Computed values

Task: estimate the LAK on r2SCAN geometries result for an O atom (bonded to 1 In and 2 Zn at 1.92 to 2.12 Å) in low-density amorphous structure of InGaZnO4 at 4.75 grams per cubic centimetre (defect-free, melt-quenched sample 6) (remark: such values missed their lab check; a learned potential made the glass).
Answer: ¹⁷O quadrupolar coupling constant C_Q 4.32 MHz